[r²SCAN] amorphous multicomponent oxide with In, Ga and Zn cations in a mole ratio of 2:1:2, O atom (bonded to 1 Ga and 2 Zn; to 1 Ga and 3 Zn without the defect; 3.22 Å from the defect) at an O vacancy holding two H (charge +2; as one H on metal and a hydroxyl; the missing O was bonded to 1 In, 1 Ga and 1 Zn; nearest metals Ga at 1.7 Å, In at 2.3 Å, Zn at 2.4 Å, In at 3.3 Å and Zn at 3.4 Å) (remark: not checked against measurements; a learned potential made the glass; without the cell's charged background, about 0.2 eV higher per unit of positive charge; with the core hole its sign may differ): initial-state O 1s core-level binding energy shift relative to the O average in the defect-free film = -0.16 eV, defect-induced initial-state shift in the O 1s binding energy of the same atom = -0.68 eV
[DD-PBE0 on HSE06 geometries] zinc-blende Si₀.₅Ge₀.₅, point defect Cd_Si, an ordered alloy, charge -1, spin 1/2, about Cs symmetry, nucleus: Cd with 4 Ge at 2.51 to 2.63 Å, part of the defect, 2.63 Å from the atom with the most spin (remark: sensitive to the k-mesh): net spin within the atom's Voronoi cell = 0.091 electrons
[PBEsol ΔSCF on r2SCAN+rVV10 geometries] dehydrated amorphous SiO₂ surface exposing strained silicon atoms and bearing 1.4 free OH groups per square nanometer, C atom (bonded to 3 H and N; one of 6 alike) of intact adsorbed ZrCp(NMe2)3, areal coverage of 0.69 per square nanometer (remark: its lab check passed, but had no case like this; one small patch, and a learned potential made the glass; the surface is metastable, as it has a lower form; partly dissociated, with a bond stretched by over 18%; at best metastable, as a reacted form is lower): C 1s core ionization energy (relative to the vacuum level of the surface with no adsorbate, calibrated using one experimental peak) = 291.63 eV
[r2SCAN+rVV10] monoclinic HfO₂(-111) hydroxylated to 2.3 terminal OH/nm² and 2.3 bridging OH/nm², reaction O-H* + O-InMe2* → (O)2InMe* + CH4 (later ligand exchange; following O-H* + InMe3 → O-InMe2* + CH4; the grafted In is bonded to one O and one OH of the surface), 1.31 nm² surface cell: energy of the slab's highest occupied state with respect to vacuum prior to reaction = -6.46 eV, lowest unoccupied energy level of the starting slab with respect to vacuum = -1.91 eV, Δμz per cell at the TS relative to the surface before reaction (z along the outward normal) = 0.11 e Å
[r²SCAN] rutile GeO2 (P42/mnm) with Ti on 6.25% of the Ge sites (2.2×10²¹ cm⁻³), periodic array of neutral dopants, at the undoped r2SCAN lattice, no spin-orbit coupling (remark: not checked against measurements): VBM shift upon doping, with host-core alignment = -0.006 eV, spectral weight retained by the valence band edge = 100 %, fraction of the valence band edge state on titanium = 0.1 %, dopant-induced CB edge shift (host-core reference) = 0.292 eV, remaining spectral weight at the bottom of the conduction band = 84 %, percentage contribution of titanium to the conduction band minimum (CBM) = 6.0 %
[rev-vdW-DF2] the reaction CH3CH2I* → C2H5* + I* on Mo(110) precovered with 8.9 Cl per nm², 1.12 nm² cell (remark: this method missed its lab check on clean surfaces' barriers; the barrier may be too high, as the path starts above the reactants' lowest state; the saddle is mainly another motion than the bond's breaking): activation energy from the adsorbed reactant = 1.46 eV, ETS − E(gas-phase reactant) = 1.14 eV
[B3LYP-D4/C-PCM] TS3 for Si-N bond rupture by H2O with H₃PO₄ assistance in Si(NH₂)₃-NHBH₂, a cluster representing SiBN, in water, 3 further explicit waters, etchant at 1 mol/L, associative path; at this point: H transfer: interatomic distance r(Si-N) for the bond to the departing group = 1.752 Å, absolute value of the imaginary frequency = 878 cm-1
[RPBE ΔSCF on r2SCAN+rVV10 geometries] bare θ-TaN(0001), ending in Ta, C atom (in C2H6Si; bonded to 3 H and Si) of reacted SiMe3Cl (split into C2H6Si (on Ta), CH3 (on Ta) and Cl (on Ta)), areal coverage of 1.12 per square nanometer (remark: its lab check passed, but had no case like this; the surface is metastable, as it has a lower form; other products may be lower): C 1s BE (vs. EF, one-point calibration to experiment) = 284.12 eV
[HSE06-D3//r2SCAN+rVV10] ZnEt2 adsorbed on GaN(0001), with H on three in four of the top Ga atoms, coverage 0.95 per nm², reacted: split into ZnC2H5 (on H) and C2H5 (on Ga), 1 Zn-C bond opened (remark: not checked against measurements; the slab has an unscreened polarization field; other products may be lower): adsorption energy with surface reaction, referenced to the gas-phase molecule (exothermic negative) = -2.41 eV
[r2SCAN on r2SCAN+rVV10 geometries] amorphous SiO₂ containing one OH for every six silicon atoms (simulated as Si₃₆O₇₅H₆), reaction Si-O + CH3OH → Si-OCH3 + H-O of one molecule with one Si-O bond, one bond selected for low ETS, r = 1.63 Å, CN(attacked Si) = 4 O, CN(leaving O) = 2 Si, θ(Si–O–Si) = 136° (remark: the same calculation in r2SCAN+rVV10 missed its lab check on reaction energies; the glass is a bond-switching model): energy change on reaction, starting from the free gas and the gas-free glass (negative when favoured) = 0.17 eV
[r2SCAN ΔSCF] 4H-carborundum (#186), Ge_Si–N_C complex, 4H polytype, charge +1, on the Si site with 4 C at 1.89 to 1.90 Å and the C site with 4 Si at 1.88 to 1.90 Å, atom: C with 3 Si at 1.88 to 1.90 Å and 1 Ge at 1.93 Å, 1.9 Å from the defect (remark: such values missed their lab check): C 1s BE shift referenced to the same crystallographic site in the pristine host = 0.59 eV, C 1s core-level shift with respect to the site-averaged pristine bulk value = 0.61 eV, initial-state C 1s binding-energy shift with respect to the corresponding site in the pristine crystal = 0.67 eV, final-state relaxation contribution to the C 1s BE shift from the perfect-lattice value at the same site = -0.08 eV
[r2SCAN+rVV10] HfO₂ (tetragonal, P42/nmc) with 6.25% of the anions replaced by S, unstrained Hf₃₂O₆₀S₄ supercell (remark: not checked against measurements; the tetragonal cell is distorted, and is tetragonal only on average): shortest lattice parameter of the pseudocubic cell = 5.138 Å, middle pseudocubic lattice parameter = 5.145 Å, long-axis lattice parameter of the pseudocubic cell = 5.284 Å